Computed values

We ran TASK on interstitial Si near the interface of SiO2 on Si3N4 (6.6 Å into the amorphous Si3N4 from interface 2, bonded to 4 N at charge +4, bonded to 1 H + 2 N + 1 Si at charge -2) (remark: one site in one model; a metastable level in HSE06; includes a wider rearrangement of the stack; the defect moves or rebonds away from this site; not converged with the cell's size; its depth differs with its charge; the same calculation in HSE06 missed its lab check) and found that its transition level above valence band of amorphous Si3N4 (0/-1) is 2.90 eV and its transition level above valence band of amorphous Si3N4 (-1/-2) is 2.38 eV.